With DFT (r2SCAN), we obtain for tetragonal ordered SrSe0.5Te0.5 in P4/mmm an E_form of -2.17 eV atom⁻¹.
Calculations on Ca4CoCuAg2N2 in I4/mmm with r2SCAN+rVV10 yield an E_form of -0.49 eV atom⁻¹.
With optB88-vdW, we obtain for cubic HfMg6O8 in Fm-3m an E_form of -3.14 eV atom⁻¹.
Calculations on orthorhombic Ga2NP in Pmn21 with DFT-PBEsol yield an E_form of -0.28 eV atom⁻¹.
With BEEF-vdW, we obtain for trigonal Zn2Cd2SeTe3 in P3m1 an E_form of -0.47 eV atom⁻¹.
With hybrid DFT (HSE06), we obtain for SnHg5Se5Te in P3m1 (remark: doubtful: it includes the strain energy of another functional's geometry) an E_form of -0.16 eV atom⁻¹.
With hybrid DFT (HSE06), we obtain for tetragonal Ni3Ti5 in P4/mmm an E_form of -0.27 eV atom⁻¹.
With SCAN+rVV10, we obtain for trigonal SbAuNiSn in P3m1 an E_form of -0.26 eV atom⁻¹.